Simulation summary

* hydroxylated bixbyite In2O3(111), with 3.4 bridging OH per nm², reaction O-ZnMe* + H2O → O-Zn(OH)* + CH4 (co-reactant's ligand exchange; following O-H* + ZnMe2 → O-ZnMe* + CH4; the grafted Zn is bonded to one O and one OH of the surface), 1.78 nm² cell: r2SCAN+rVV10 net charge of the reacting Zn atom from Bader analysis of the transition state 1.23 e, net charge of the reacting C atom from Bader analysis of the transition state -0.44 e, net charge of the reacting O atom from Bader analysis of the transition state -1.22 e, net charge of the reacting H atom from Bader analysis of the transition state 0.41 e